At the r2SCAN+rVV10 with PBEsol's Born charges and ε∞ level, Zn-doped rock-salt MgO (2 Zn replacing Mg in 16 formula units) (one quasi-random cell, stress-free, space group Fmmm, pseudocubic axes a ≤ b ≤ c, single domain at 0 K and fixed strain) (remark: this method missed its lab check; r2SCAN+rVV10 misses the rise in permittivity seen in real (Be,Mg)O films) shows an average static dielectric constant of 10.5, an εa(0) of 10.5, a static κ along the b axis of 10.6 and a c-axis static κ of 10.6. At the DFT-PBEsol level, (La, Sb) co-doped rutile TiO₂ with 1 La and 1 Sb on Ti sites in 16 formula units (lowest arrangement found, stress-free, space group P1, the ideal rutile cell's axes a ≤ b, single domain at 0 K and fixed strain) (remark: the same calculation in r2SCAN+rVV10 missed its lab check; the rutile cell is partly reconstructed; the rutile cell can't hold a distortion that may lower it; functionals disagree over twofold along one direction; the cell is polar, so this may be a frozen ferroelectric's response; undoped rutile TiO2 comes out much too soft) shows an average static dielectric constant of 114, an εa(0) of 95.8, a static κ along the b axis of 103 and a c-axis static κ of 141. According to r2SCAN+rVV10 with PBEsol's Born charges and ε∞, a coherent, periodic (110) multilayer of perovskite-phase BaTiO₃ and BaZrO₃ (2 and 2 cation planes in turn, stress-free, space group Pma2, pseudocubic axes a ≤ b, single domain at 0 K and fixed strain) (remark: this method missed its lab check; the cell is polar, so this may be a frozen ferroelectric's response) has an average static dielectric constant of 65.7, an ε⊥(ω = 0) normal to the layers of 74.7, an εa(0) of 84.4, a static κ along the b axis of 84.4 and a c-axis static κ of 28.4. According to DFT-PBEsol, yttrium and tungsten co-doped HfO₂, monoclinic P21/c polymorph, 6.25% and 3.12% of cation sites respectively (stress-free, one quasi-random Hf29Y2WO64 cell) has an average low-frequency dielectric constant at constant strain of 18.9, a lowest principal static κ at fixed strain of 15.3, an ε2^S (static, ε1^S ≤ ε2^S ≤ ε3^S, principal values) of 19.6 and a highest principal static relative permittivity at constant strain of 21.8.